| Formula | Symmetry | System | Functional | Remark | Result |
|---|---|---|---|---|---|
| interstitially dissolved H in the subsurface region of RhAl(110) terminated by Al and Rh | - | H areal density 1.3 nm⁻², energetically preferred site between 2.15 and 4.3 Å deep | RPBE on rescaled rev-vdW-DF2 geometries | the same calculation in rev-vdW-DF2 missed its lab check on pure metals | E<sub>abs</sub>(H) vs. ½ H<sub>2</sub>(g) (exothermic if < 0) 1.20 eV; energy with respect to surface-adsorbed H 1.51 eV |
| diamond cubic Si | - | cadmium interstitial (Cd<sub>i</sub>), charge +1, spin 1/2, about Td symmetry, nucleus: Cd with 10 Si at 2.53 to 2.80 Å, part of the defect and with the most spin | DD-PBE0 on HSE06 geometries | this charge is never the stable one; probably depends on the cell's size; the isotropic part lacks core polarization | Fermi contact coupling constant of ¹¹¹Cd -3406 MHz; anisotropic ¹¹¹Cd hyperfine coupling constant b (A∥ = a + 2b) 0.00 MHz |
| hcp Ru | P63/mmc | Mn on Ru's site | DFT (r2SCAN) | - | local moment of the impurity atom 3.1 μB; total magnetization change on defect formation 1.8 μB |
| α-quartz SiO2 | P3221 | As on Si's site next to interstitial H, charge +1, spin 1/2, about C1 symmetry, nucleus: Si with 4 O at 1.60 to 1.65 Å, 3.19 Å from the atom with the most spin | PBEsol on HSE06 geometries | this charge is never the stable one | site spin magnetisation (Voronoi-cell integration) 0.006 electrons |